First-principles data

## La1 Pt2 Si1 Zn1 (P4/nmm, tetragonal), (1 0 0) surface plane, 4.2 Å slab
r²SCAN results
work function: 3.6 eV